{"formula": "Se3S", "sg": "Im-3m", "xc": "MACE-MPA-0 (machine-learned potential)", "remark": "doubtful: the cell and its end members may not have kept one structure", "mixing enthalpy (reference states: S and Se, both in space group Pm-3m) [meV per atom]": 6.655}